At the harmonic transition-state theory on RPBE//rev-vdW-DF2 level, the reaction SiI2CH3* → SiICH3* + I* on Si-terminated hexagonal MoSi2(10-11) (remark: the surface itself rearranges) shows a log10 of the forward rate coefficient in s⁻¹ at 200 °C of 11.5, a log10 of the forward rate coefficient in s⁻¹ at 300 °C of 11.7, a log10 of the forward rate coefficient in s⁻¹ at 400 °C of 11.9 and a log10 of the site-normalized backward rate constant in s⁻¹ at unit coverages, 300 °C of 5.2.
According to HSE06 + Boltzmann transport with a constant mean free path, YMoC2 in Pnma (r2SCAN structure, axes b < a < c) (remark: the same calculation in r2SCAN missed its lab check; the mean Hall coefficient's sign depends on the scattering that is assumed) has an ordinary low-field Hall coefficient R$_H$ for B ∥ a at 295 K (negative for electrons) of 2.70 ×10⁻¹⁰ m³/C, a normal Hall coefficient at 295 K (low field along b, negative for n-type conduction) of -6.11 ×10⁻¹⁰ m³/C, a weak-field ordinary Hall constant at 295 K for a c-axis field (positive if hole-like) of 4.79 ×10⁻¹⁰ m³/C and a directional mean of the ordinary Hall coefficient for ω$_{cτ}$ ≪ 1 at 295 K (R$_H$ < 0 for electrons) of 0.461 ×10⁻¹⁰ m³/C.
According to transition-state theory with Eckart tunneling on ωB97M-V//ωB97X-D3(BJ), the gas-phase protolysis GeH4 + CH3OH → GeH3OCH3 + H2 (remark: this method missed its lab check on rates) has a log₁₀ of the rate coefficient in cm³ molecule⁻¹ s⁻¹ at 100 °C in the high-pressure limit of -36.9, a log₁₀ of the rate coefficient in cm³ molecule⁻¹ s⁻¹ at 200 °C in the high-pressure limit of -31.8, a log₁₀ of the rate coefficient in cm³ molecule⁻¹ s⁻¹ at 300 °C in the high-pressure limit of -28.4 and a log₁₀ of the rate coefficient in cm³ molecule⁻¹ s⁻¹ at 400 °C in the high-pressure limit of -26.0.
According to HSE06, the N_O defect in a-Ga-Zn-O (Ga/Zn = 1/5) (at an O site originally bonded to Ga at 1.81 Å, Zn at 1.86 Å, Zn at 1.92 Å) (remark: a learned potential made the glass; not checked against measurements, and a related check on crystals missed; a single hole may be bound too weakly; one site in one model; includes a lasting rearrangement of the glass) has a donor level (+1/0) below E$_c$ of 0.41 eV and a donor level (+1/0) above E$_v$ of 2.13 eV.
At the r2SCAN+rVV10 level, free-standing 1T-PtS$_2$ monolayer with Se at the S site (remark: a lower bound, as the guest's own compounds aren't counted; not checked against measurements) shows an E$_f$(q = 0), Pt-rich, μ_Se = μ(solid Se) of -0.49 eV and an E$_f$(q = 0), S-rich, μ_Se = μ(solid Se) of 0.06 eV.
At the r2SCAN-D4/SMD//B3LYP-D4 level, the aqueous cleavage of the Si-O bond of Si(OH)3-OGe(OH)3 (a cluster model of SiGe's oxide) by water (helped by H3PO4) (3 further explicit waters, etchant at 1 mol/L, associative path) (remark: this method missed its lab check; in ωB97M-V/SMD it lies below a neighboring minimum, so is no barrier from that side) shows a ΔG$_{TS1}$ relative to the sum of the isolated reactants (Si–O bond making, T = 25 °C) of 53.6 kJ/mol.
When HfO2 (P21/c) is measured, the thermal conductivity is 1.14 W/(m K) (monoclinic). At the PBEsol (partly with r2SCAN force constants) + Boltzmann transport (3- and 4-phonon and isotope scattering) level, monoclinic HfO$_2$ (averaged over directions) (remark: not checked against measurements; the host's anharmonic force constants fit less well than usual) shows a phonon heat conductivity at a temperature of 200 K of 22.1 W/(m K), a phonon heat conductivity at a temperature of 300 K of 13.1 W/(m K), a phonon heat conductivity at a temperature of 400 K of 9.51 W/(m K) and a phonon heat conductivity at a temperature of 600 K of 6.29 W/(m K).
According to RPBE//r2SCAN+rVV10, the reaction Al(HCOO)3* → Al vacancy + Al(HCOO)3(g) at a top Al atom (originally bonded to 5 F) on 5-coordinate surface site on α-AlF$_3$(01-12) (1.92 nm² cell) (remark: not checked against measurements; a state may be metastable) has an energy change on desorption of the etch product of 2.27 eV.
At the r2SCAN + dilute-defect thermodynamics level, Pd vacancy in Pd2Si in P-62m (the 3g Pd site) (remark: not checked against measurements; the crystal distorts easily, so it may depend on the cell) shows a low-T effective defect formation energy, E$_f$^eff, for the on-stoichiometry crystal of 0.96 eV.
According to ωB97X-D3(BJ), gaseous CBr3I⁺ (doublet, rearranged, cation of: tribromoiodomethane) (remark: the ion is at best metastable) has a maximum Hirshfeld atomic spin population for Br of 0.34 and a Hirshfeld spin population ρ$_{spin}$(I) of 0.64.
At the HSE06 (partly with r2SCAN force constants) + T-matrix and Boltzmann transport level, F on C's site in 4H-SiC in P63mc (4H polytype, hexagonal (h) C site, charge +1, F relaxed off the site, no free-carrier scattering, averaged over directions) (remark: the same calculation in r2SCAN missed its lab check on dopants that give free carriers; the defect's scattering is probably a little low; rough, as it's largely extrapolated to long waves; from a small supercell, whose images affect the defect strongly) shows a κ$_{lat}$(300 K) at a defect concentration of 1×10²¹ cm⁻³ of 65.1 W/(m K).
At the RPBE ΔSCF on r2SCAN+rVV10 geometries level, a surface Ti atom (bonded to 7 Si, and to F of the adsorbate; 0.1 Å above the adsorbate-free surface's top heavy atom; one of 3 alike) beside reacted WF6 (split into F4W (on Si and Ti), F (on Si and Ti) and F (on Ti)) on pristine C54 TiSi$_2$(001) (coverage 0.64 per nm²) (remark: its lab check passed, but had no case like this; the thin slab distorts; the surface is metastable, as it has a lower form; other products may be lower) shows a Ti 2p3/2 chemical shift referenced to the substrate's own Ti 2p3/2 line of 0.92 eV.
According to transition-state theory on HSE06-D3(BJ)//r2SCAN+rVV10, the reaction O-Hf(MeCp)2(OMe)* + H2S → O-Hf(MeCp)2(SH)* + MeOH (co-reactant's ligand exchange; following O-H* + Hf(MeCp)2Me(OMe) → O-Hf(MeCp)2(OMe)* + CH4; the grafted Hf is bonded to one O of the surface) on silanol-terminated SiO$_2$(101) in the α-cristobalite structure, α$_{OH}$ = 4.9 OH/nm² (single silanols only) (1.63 nm² cell) (remark: r2SCAN+rVV10 missed its lab check on barriers; a higher saddle may lie on the way) has a log10 k (s⁻¹) for barrier crossing from the adsorbed state, 300 °C of 2.5 and a log10 k (s⁻¹) for barrier crossing from the adsorbed state, 400 °C of 3.9.
According to r2SCAN+rVV10//rev-vdW-DF2, the elementary step CH$_3$NH$_2$* + * → CH$_3$* + NH$_2$* on Al-terminated Al$_3$Ta(110) (remark: the same calculation in rev-vdW-DF2 missed its lab check) has a reaction barrier measured from the adsorbed reactant of 1.88 eV and an E$_a$,app (from the gas-phase reactant) of 0.69 eV.
According to r2SCAN+rVV10, vacancy-compensated Er-doped Pca2₁ ZrO$_2$, Er on 6.25% of cation sites and vacancies on 1.56% of O sites ((001) film at 0% biaxial strain, one quasi-random Zr30Er2O63 cell, single domain, axis 1 the long one and 3 along the polarization as counted from fluorite) (remark: not checked against measurements) has a piezoelectric tensor element e33 of -1.49 C m⁻², a piezoelectric tensor element e31 of -1.24 C m⁻², a piezoelectric tensor element e32 of -1.77 C m⁻², a piezoelectric tensor element e15 of -0.17 C m⁻² and a piezoelectric tensor element e24 of 0.71 C m⁻².
At the PBE0-D3(BJ)/SMD//B3LYP-D4 with 12 explicit outer waters level, the aqueous equilibrium [Au(OH)(H2O)3]²⁺ ⇌ [Au(OH)2(H2O)2]⁺ + H⁺ (remark: the same calculation in ωB97M-V/SMD missed its lab check; the method's mean absolute error on like measurements is 2.2 log units) shows a pK_a at 25 °C of -2.9.
According to r2SCAN, a nitrogen antisite on the aluminum site in AlN (charge +2) (remark: such values missed their lab check) has an initial-state chemical shift of the nitrogen 1s binding energy for one atom 0.0 Å from the centre of the defect, referenced to the perfect lattice of 9.42 eV, an initial-state N 1s BE shift vs. pristine bulk (one atom at 1.6 Å from the defect center, lower-valued of 2 distinct environments there) of 3.30 eV and an initial-state N 1s core-level binding energy shift relative to the pristine crystal, averaged over 3 atoms at 1.6 Å from the defect center (higher value of 2 inequivalent site types at that distance) of 3.37 eV.
According to LAK on r2SCAN geometries, an In atom (neighbours O at 2.09, 2.10, 2.16, 2.17, 2.37 and 2.41 Å; nearest metal Ga at 3.14 Å; 2.84 Å from the defect) at interstitial H (charge +1; as a hydroxyl; nearest metals Ga at 2.7 Å, In at 2.8 Å, In at 2.8 Å, In at 2.8 Å and Zn at 2.9 Å) in amorphous 3:1:2 indium-gallium-zinc oxide (remark: such values missed their lab check, which had only other elements; a learned potential made the glass; includes a lasting rearrangement of the glass) has a ¹¹⁵In NMR quadrupolar coupling parameter C_Q of 325 MHz and an electric field gradient asymmetry parameter of 0.19.
According to rev-vdW-DF2 + harmonic transition-state theory, diffusion of subsurface C toward the Si-terminated NbSi$_2$(10-12) surface (1.0 C atoms/nm², from its most stable site up to 2.15 Å deep to that on the surface) (remark: not checked against measurements; a host atom moved far off its site) has a log₁₀[k(200 °C)/s⁻¹] of 6.6, a log₁₀[k(300 °C)/s⁻¹] of 7.8 and a log₁₀[k(400 °C)/s⁻¹] of 8.5.
According to ωB97M-V/SMD//B3LYP-D4 with no outer waters, the ZrF$_6$²⁻ ion in water solution (octahedral, singlet) has a Wiberg bond index (WBI) between Zr and F of 0.58.
At the r2SCAN level, the Σ5 (310)[001] symmetric tilt coincidence-site-lattice boundary in CsCl-type NiAl with Ta occupying the Ni site (one solute atom per 0.78 nm²) (remark: not checked against measurements; the host has moments that may be an artifact) shows a solute-induced change in the work of separation per solute atom in the Rice-Wang model, lowest-energy site on either fracture surface (negative = embrittling) of 0.66 eV, a solute-induced change in work of separation, with the solute at its most stable site on either fracture surface of 0.14 J/m² and a surface segregation energy from a substitutional site in bulk NiAl, solute at its most stable site on either fracture surface (negative if bound) of -1.57 eV.
According to ωB97M-V//ωB97X-D3(BJ), gaseous Ti(NEtMe)2⁺ (rearranged, cation of: bis(ethylmethylamido)titanium) has a 2S+1 (ground state) of 2.
According to r2SCAN+rVV10, vacancy-compensated Sr-doped Pca2₁ ZrO$_2$, Sr on 3.12% of cation sites and vacancies on 1.56% of O sites ((111) film at +2% biaxial strain, one quasi-random Zr31SrO63 cell, uniform polarization reversal with oxygen crossing the cation planes, through Pbcm) has a mean anion–cation relative displacement of 0.755 Å and an anion effective charge Z$_{eff}$ averaged over its displacement of -2.02 e.
According to detailed balance with unit sticking on rev-vdW-DF2, CH$_3$C(CH$_3$)NC(CH$_3$)O on Cu(111) (remark: this method missed its lab check on binding energies) has a log10 of the rate constant for desorption in s⁻¹ at 200 °C of 11.4, a log10 of the rate constant for desorption in s⁻¹ at 300 °C of 12.8 and a log10 of the rate constant for desorption in s⁻¹ at 400 °C of 13.8.
At the harmonic transition-state theory on r2SCAN+rVV10//rev-vdW-DF2 level, the reaction Al(acac)(CH3)* → Al(CH3)* + acac* on Al/Ir-terminated IrAl(110) (acac: acetylacetonate) (remark: the same calculation in rev-vdW-DF2 missed its lab check on barriers; the saddle has no imaginary mode on a rigid slab; the surface itself rearranges; DFT didn't follow the whole path) shows a log10 of the forward rate coefficient in s⁻¹ at 200 °C of -2.7, a log10 of the forward rate coefficient in s⁻¹ at 300 °C of 0.1, a log10 of the forward rate coefficient in s⁻¹ at 400 °C of 2.1 and a log10 of the site-normalized backward rate constant in s⁻¹ at unit coverages, 300 °C of 5.6.
At the r2SCAN level, the SESF on the (111) plane of cubic Cu$_3$Pd in Pm-3m, No. 221 (with a shift of 1/3[-1-12] on each of two neighbouring planes) (remark: this method missed its lab check) shows a planar fault energy of 10.8 mJ/m².
At the rev-vdW-DF2 level, AlEt3 adsorbed on bare CoSi2(111), ending in a Si-Co-Si trilayer (coverage 0.91 per nm², intact) (remark: not checked against measurements; counts from the monomer, though the vapour can be largely dimers; at best metastable, as a reacted form is lower in r2SCAN+rVV10) shows an adsorption energy (negative if bound) of -0.81 eV.
At the r2SCAN+rVV10//rev-vdW-DF2 level, the elementary step N$_2$H$_4$* → NH$_2$NH* + H* on O-covered Mo(110) with 10.7 preadsorbed O atoms per nm² (1.12 nm² cell) (remark: the same calculation in rev-vdW-DF2 missed its lab check on clean surfaces' barriers; the layer has a lower arrangement that the search missed; the barrier may be too high, as the path starts above the reactants' lowest state) shows a reaction barrier measured from the adsorbed reactant of 1.06 eV and a ΔΔE_TS (covered − clean, each vs. gas phase) of 0.23 eV.
At the B2GP-PLYP-D3(BJ)//ωB97X-D3(BJ) level, the gas-phase ion-pair formation e⁻ + W(CO)4(PF3) → W(CO)3(PF3)⁻ + CO⁺ + e⁻ (remark: not checked against measurements) shows a thermochemical threshold at 0 K of 13.93 eV.
At the r2SCAN+rVV10 level, vacancy-compensated Mg-doped Pca2₁ HfO$_2$, Mg on 6.25% of cation sites and vacancies on 3.12% of O sites (stress-free, one quasi-random Hf30Mg2O62 cell, single domain, axis 1 the long one and 3 along the polarization as counted from fluorite) (remark: not checked against measurements) shows a d$_{33}$ of -1.1 pm/V, a d$_{31}$ of -1.2 pm/V, a d$_{32}$ of -1.9 pm/V, a d$_{15}$ of -0.3 pm/V, a d$_{24}$ of 7.7 pm/V and a clamped-film piezoelectric coefficient d33,f along c of -2.10 pm/V.
At the HSE06 on r2SCAN geometries level, an In atom (bonded to 5 O at 2.02 to 2.17 Å) in amorphous 2:1:1 indium-gallium-zinc oxide (defect-free, quenched sample 2) (remark: such values missed their lab check, which had only other elements; a learned potential made the glass) shows a ¹¹⁵In NMR quadrupolar coupling parameter C_Q of -273 MHz.
According to r2SCAN-D4//ωB97X-D3(BJ), the gas-phase dissociative electron attachment e⁻ + SiF2(NHMe) → SiF(NHMe) + F⁻ (remark: not checked against measurements) has a thermochemical threshold at 0 K of 1.45 eV.